DFT results

4H-carborundum, O_i-Ga_Si associate, 4H polytype, charge 0, spin 1/2, on the quasi-cubic site of Si, about Cs symmetry, nucleus: Si with 4 C at 1.81 to 1.88 Å, 1.81 Å from the atom with the most spin, mean of 2 alike
functional: PBEsol on HSE06 geometries
remark: the isotropic part lacks core polarization
²⁹Si a_iso: 23.8 MHz
axial component b of the ²⁹Si hyperfine tensor (A∥ = a + 2b): 0.59 MHz